With LC-ωPBE-D3(BJ)/SMD//B3LYP-D4, we obtain for the aqueous-phase hydrolysis of the In-N linkage by H3O⁺ in the In(OH)2(H2O)-NH2 cluster representing InN (3 more waters included explicitly, 1 mol dm⁻³ etchant, proceeds by hydrolysis) (remark: this method missed its lab check; the metal has fewer neighbors than in many solids, so may react far more easily than its film; the metal may hold too few waters; ωB97M-V's barriers on metals are below measured ones) an overall free-energy barrier ΔG‡ (25 °C, largest climb from the reactants or any earlier minimum) of 58.3 kJ mol⁻¹ and a log10(k_Eyring/s⁻¹) per bond at 25 °C with 1 mol/L etchant of 2.6.
Calculations on the aqueous etch step in which HF2⁻ breaks the Si-O bond of the Hf-silicate cluster SiF3-OHf(OH)3 (3 extra explicit H2O, [etchant] = 1 M, associative alternative to the lowest pathway found) with LC-ωPBE-D3(BJ)/SMD//B3LYP-D4 (remark: this method missed its lab check; the metal has fewer neighbors than in many solids, so may react far more easily than its film; the metal may hold too few waters; forms with a further bridge, which can be much lower, were left out) yield an overall free-energy barrier ΔG‡ (25 °C, largest climb from the reactants or any earlier minimum) of 55.4 kJ mol⁻¹.